We ran HSEsol on orthorhombic K$_3$NaS$_2$ in Ibam and found that its volume is 30.1 Å³ per atom.

We ran r2SCAN on hexagonal GdNi$_2$Be$_3$ in P6/mmm and found that its shear modulus is 60.4 GPa and its Young's modulus is 156 GPa.